Computed values

Q: What does hybrid DFT (HSE06) give for Cd substituting for Ga in GaSn2Sb (I-42d) (1 in 8)?
A: The electronic density of states near the Fermi level (within about 0.4 eV) is 0.125 states/eV per atom.

Q: What does DFT (r2SCAN) give for the Zr₂TiIr₂In₃(010) surface (Amm2) (film thickness 19.3 Å)?
A: The surface energy γ is 1.81 J m-2.

Task: estimate the DFT (r2SCAN) result for SnAsTe₃ (P1̄).
Answer: electronic density of states near the Fermi level (within about 0.4 eV) 0.355 states/eV per atom

Task: estimate the hybrid DFT (HSE06) result for the BaAu₆Ge(112̄0) surface (R3̄m) (film thickness 10.2 Å).
Answer: work function Φ 4.42 eV

Q: What does hybrid DFT (HSE06) give for Se substituting for Sb (site 4 of 7) in InGa5AlSb7 (Cm) (1 in 21) (remark: doubtful: it includes the strain energy of another functional's geometry)?
A: The substitutional energy is 0.34 eV.

Q: What does DFT (r2SCAN) give for KH₃Cu₂P₂O₈F₂ (C2/m)?
A: The highest spin moment of any atom is 0.743 μB.

Task: estimate the hybrid DFT (HSE06) result for neutral interstitial fluorine (Fᵢ) in MgVF₆ (R3̄) (32-atom host supercell).
Answer: electronic density of states near the Fermi level (within about 0.4 eV) 0.000 states/eV per atom, cell spin magnetic moment 3 μB and highest spin moment of any atom 0.836 μB

Task: estimate the DFT (r2SCAN) result for nickel at the molybdenum position (Ni_Mo) in Cr3Si-type Mo₃Si (on 1 of 24 sublattice sites).
Answer: electronic density of states near the Fermi level (within about 0.4 eV) 0.518 states/eV per atom

Task: estimate the hybrid DFT (HSE06) result for a (100) surface slab of BaPtAuBi₂ (~10 Å thick, indexed on the ordered crystal's axes).
Answer: electronic density of states near the Fermi level (within about 0.2 eV) 0.360 states/eV per atom

Q: What does rVV10 give for LaPtI (P-3m1)?
A: The effective mass of electrons is 1.13 m_0.

Q: What does rVV10 give for a sheet of CrTe2I (C2/m) (2 layers) (remark: doubtful)?
A: The effective mass of electrons is 0.68 m_0.

Task: estimate the hybrid DFT (HSE06) result for tantalum at the titanium position (Ta_Ti) (site 2 of 2) in Ti₂Ir₃Rh₃ (P6̄m2) (on 1 of 6 sublattice sites).
Answer: substitutional energy 0.02 eV

Q: What does DFT (r2SCAN) give for a neutral nitrogen-site vacancy (V_N) (next to 3 Mo and 3 Nb) in Nb₃MoN₄ (P6̄m2) (32-atom host supercell)?
A: The average outward displacement of the defect's nearest neighbors is -0.032 Å and the maximum atomic displacement in the host lattice is 0.087 Å.

Q: What does r²SCAN+D3(BJ) give for the MgCdZnSe₃(010) surface (Imm2) (film thickness 4.2 Å)?
A: The ionization energy is 6.14 eV.

Q: What does hybrid DFT (HSE06) give for titanium at the scandium position (Ti_Sc) (next to 10 Cu and 8 Ni) in Sc₂Ni₅Cu₅ (Pmmm) (on 1 of 4 sublattice sites) (remark: doubtful: it includes the strain energy of another functional's geometry)?
A: The substitutional energy is 1.79 eV.

Task: estimate the HSE12 result for Tl₂InTiCl₆ (R3̄) (remark: doubtful).
Answer: computed maximum gap around the Fermi energy 3.307 eV

Q: What does DFT (PBEsol) give for BaSr₂TeS₂ (Cc)?
A: The longitudinal sound speed in the polycrystalline material is 4.153 km/s, the vt (polycrystal) is 2.392 km/s and the ΘD (elastic) is 250.3 K.

Task: estimate the DFT (PBEsol) result for Mg₃PdZn (C2/m).
Answer: V/N 17.3 Å^3/atom

Task: estimate the WC result for the neutral nitrogen interstitial (Nᵢ) in Zr₃Rh₂AuAl₃ (P6̄2m) (27-atom host supercell) (remark: doubtful: the average over energy may be far from the value at the Fermi level itself, and can even change the other way).
Answer: electronic density of states near the Fermi level (within about 0.4 eV) 0.432 states/eV per atom

Task: estimate the PET-OMat-S (machine-learned potential) result for a neutral silicon-on-rhodium antisite defect (Si_Rh) in Ti₂RhSi₂ (P4/mbm) (30-atom supercell, elemental reference states).
Answer: E_f 2.58 eV

Task: estimate the hybrid DFT (HSE06) result for Cr₂Al (P3̄m1).
Answer: electronic density of states near the Fermi level (within about 0.2 eV) 0.419 states/eV per atom and ⟨vF⟩ 5.781 10⁵ m/s

Task: estimate the vdW-DF2 result for a 2D form of ZrI₂.
Answer: computed maximum gap around the Fermi energy 0.476 eV and computed energy gap between occupied and unoccupied states 0.476 eV

Q: What does DFT (r2SCAN) give for RbTlAu2I4 (I222) (remark: doubtful: two programs disagree under PBEsol)?
A: The directionally averaged hole effective mass (harmonic mean) is 1.778 m_0.

Q: What does hybrid DFT (HSE06) give for In₈GaSi (P1)?
A: The computed bandgap is 0.00 eV.